Task: estimate the r²SCAN+rVV10 result for HCl-adsorbed Si(100) (θ = 1.7 HCl/nm², clean starting surface: p(2×2), buckled dimers) (1.18 nm² cell) (remark: this method missed its lab check on level shifts).
Answer: highest occupied state of the slab relative to the vacuum level -5.50 eV and conduction band edge position of the slab vs. vacuum -4.79 eV

Q: What does r²SCAN+rVV10 give for a full inhibitor layer of pivalic acid (bound by tBuCOOH + OH* → C5H9O2* + H2O) on SiOCH, modeled as methylated amorphous SiO2 with 2.8 Si-CH3 and 1.4 OH per nm² (1.45 nm² cell, 0.7 molecules per nm²) (remark: another form might fill its gaps; one patch of a glass that a learned potential made; the slab may have a lower form; this layer may not form)?
A: The slab HOMO energy vs. vacuum is -6.62 eV and the E_LUMO of the slab relative to E_vac is -1.03 eV.

Q: What does r²SCAN+rVV10 give for the reaction N-H* + SiH2(NHtBu)2 → N-SiH(NHtBu)2* + H2 (first ligand exchange) on β-Si3N4(0001) functionalized with 6.0 NH2 and 6.0 NH per square nanometer (1.50 nm² cell)?
A: The pre-reaction HOMO level of the slab relative to E_vac is -4.24 eV, the position of the initial slab's lowest empty electronic state relative to E_vac is -0.54 eV and the change in the supercell dipole moment along the outward surface normal from the pre-reaction surface to the TS is -0.26 e Å.

Q: What does r²SCAN+rVV10 give for the etch step (*Ge)(*Si)(*SiCl)GeCl + Cl2(g) → (*Si)(*SiCl)GeCl2 + *GeCl (Cl2 breaking the Ge-Ge back bond) on Si0.5Ge0.5(100)-(2×1), with one Cl on each dimer atom (at the Ge that starts bonded to Cl at 2.16, Si at 2.40, Si at 2.47 and Ge at 2.44 Å, whose 2.44 Å bond breaks, 1.22 nm² cell) (remark: its k-points omit Γ, so the gap may be too wide; one random arrangement of the alloy)?
A: The E_HOMO (slab, before reaction, vs. vacuum) is -6.30 eV and the lowest unoccupied orbital energy of the initial slab on the absolute vacuum scale is -4.82 eV.

Task: estimate the r²SCAN+rVV10 result for adsorbate-free anatase TiO2(101) (1.16 nm² cell).
Answer: highest occupied state of the slab relative to the vacuum level -7.74 eV and conduction band edge position of the slab vs. vacuum -5.00 eV

Q: What does r²SCAN+rVV10 give for a full inhibitor layer of butanal (bound by butanal → C4H8O*) on native copper oxide modeled as Cu2O(100) with 5.6 bridging OH nm⁻² (1.43 nm² cell, 5.6 molecules per nm²) (remark: sensitive to the site; this layer may not form)?
A: The slab HOMO energy vs. vacuum is -3.80 eV and the E_LUMO of the slab relative to E_vac is -3.14 eV.

Q: What does r²SCAN+rVV10 give for the etch step (*Ge)2(*GeH)GeH + H(g) → (*Ge)2GeH2 + *GeH• (H• breaking the Ge-Ge dimer bond) on Ge(100)-(2×1), with one H on each dimer atom (1.28 nm² cell) (remark: its k-points omit Γ, so the gap may be too wide)?
A: The E_HOMO (slab, before reaction, vs. vacuum) is -4.92 eV and the lowest unoccupied orbital energy of the initial slab on the absolute vacuum scale is -3.54 eV.

Q: What does HSE06//r²SCAN+rVV10 give for initially bare monoclinic HfO2(-111), after adsorbing 3.1 HCl per nm² (1.31 nm² cell) (remark: a rebuilt layer, which a real surface needn't reach)?
A: The highest occupied state of the slab relative to the vacuum level is -8.07 eV and the conduction band edge position of the slab vs. vacuum is -2.71 eV.

Q: What does r²SCAN+rVV10 give for a full inhibitor layer of aniline (bound by aniline + OH* → C6H6N* + H2O) on hydroxylated wurtzite ZnO(0001), with 5.6 bridging OH per nm² (1.44 nm² cell, 4.9 molecules per nm²) (remark: the full layer is unfavourable at 200 °C and 100 Pa)?
A: The slab HOMO energy vs. vacuum is -4.46 eV and the E_LUMO of the slab relative to E_vac is -3.99 eV.

Q: What does r²SCAN+rVV10 give for monolayer MoS2 with 5.7 × 10¹⁴ cm⁻² of its sulfur atoms replaced by fluorine (1.40 nm² cell) (remark: a rebuilt layer, which a real surface needn't reach)?
A: The highest occupied state of the slab relative to the vacuum level is -5.75 eV and the conduction band edge position of the slab vs. vacuum is -5.36 eV.

Task: estimate the r²SCAN+rVV10 result for the reaction N-AlMeCl* + NH2 → N-AlCl(CH2)* + NH3 (hydrogen abstraction by a radical; following N-H* + AlMe2Cl → N-AlMeCl* + CH4; the grafted Al is bonded to one N and one NH2 of the surface) on AlN(10-10) terminated by Al–NH2 and N–H groups (one per surface Al and N, respectively) (0.93 nm² cell).
Answer: pre-reaction HOMO level of the slab relative to E_vac -5.77 eV, position of the initial slab's lowest empty electronic state relative to E_vac -1.59 eV and change in the supercell dipole moment along the outward surface normal from the pre-reaction surface to the TS 0.17 e Å

Task: estimate the r²SCAN+rVV10 result for the reaction H2O(g) + CH3* → OH* + CH4(g) (exchange with a surface group; the molecule's H atom bonds to the surface group's C atom, and the rest of the molecule stays on the surface) at a surface Ga atom on otherwise clean GaN(11-20) (a neighbouring N bears H, 1.14 nm² cell) (remark: its k-points omit Γ, so the gap may be too wide).
Answer: pre-reaction HOMO level of the slab relative to E_vac -5.65 eV, position of the initial slab's lowest empty electronic state relative to E_vac -3.04 eV, highest occupied level of the slab relative to the vacuum level after the reaction and removal of any gaseous product -5.87 eV and slab LUMO energy relative to vacuum after the reaction step (any gaseous product removed) -3.60 eV

Task: estimate the HSE06-D3(BJ)//r²SCAN+rVV10 result for the bare (010) face of beta-phase Ga2O3 (1.37 nm² cell) (remark: the surface is metastable, as it has a lower form).
Answer: highest occupied state of the slab relative to the vacuum level -7.19 eV and conduction band edge position of the slab vs. vacuum -4.08 eV

Q: What does r²SCAN+rVV10 give for a full inhibitor layer of butanethiol (bound by BuSH + NH2* → C4H9S* + NH3) on a-Si2N2O with mixed termination (1.7 NH2 + 3.4 OH + 3.4 NH per nm²) (1.18 nm² cell, 1.7 molecules per nm²) (remark: another form might fill its gaps; one patch of a glass that a learned potential made; the slab has a lower form; this layer may not form)?
A: The slab HOMO energy vs. vacuum is -5.93 eV and the E_LUMO of the slab relative to E_vac is -1.45 eV.

Task: estimate the r²SCAN+rVV10 result for a full inhibitor layer of CF3C2H4SH (bound by CF3C2H4SH + OH* → C3H4SF3* + H2O) on amorphous Al2O3 with 7.2 OH/nm² (1.11 nm² cell, 2.7 molecules per nm²) (remark: one patch of a glass that a learned potential made; the full layer is unfavourable at 200 °C and 100 Pa; the slab has a lower form).
Answer: slab HOMO energy vs. vacuum -6.43 eV and E_LUMO of the slab relative to E_vac -3.14 eV

Task: estimate the HSE06//r²SCAN+rVV10 result for (-111) surface of hydroxylated monoclinic ZrO2, 4.5 bridging OH groups per nm², following adsorption of 1.5 HF per nm² (1.33 nm² cell) (remark: a rebuilt layer, which a real surface needn't reach).
Answer: highest occupied state of the slab relative to the vacuum level -7.31 eV and conduction band edge position of the slab vs. vacuum -1.82 eV